Simulation summary

TPSS run on K2ZrWO6 (P4/mmm) finished: computed energy gap = 0.00 eV
DFT-PBE run on Pb2GaVO6 (P4/mmm), 4 GPa finished: length of lattice vector a = 3.887 Å, unit cell dimension c = 7.834 Å, ρ = 8.855 g cm⁻³, nearest-neighbor distance averaged over all atoms = 2.057 Å
DFT-r2SCAN run on Lu4Ti3O12 (R-3) finished: orientationally averaged effective hole mass (harmonic average) = 0.968 m_0
DFT (LDA) run on Al6PAs3Sb2 (Pmm2) finished: atomic volume = 24.0 Å³ per atom
DFT-PBEsol run on CoSe (P63/mmc), at 2 GPa finished: N(E) within ~0.2 eV of E_F = 0.902 states/eV per atom, avg. Fermi velocity v_F = 3.256 10⁵ m/s
revPBE run on TiW2 (Fmmm) finished: computed energy gap = 0.00 eV
PW91 run on ordered Sn0.3Si0.7 (R3m), biaxial ε_∥ = -3%, (0001) plane finished: computed energy gap = 0.00 eV
DFT-PBEsol run on BaVS3 (P63/mmc), +1.5% shear deformation between [0001] and [1-100] finished: total magnetic moment per atom = 0.14 Bohr magnetons per atom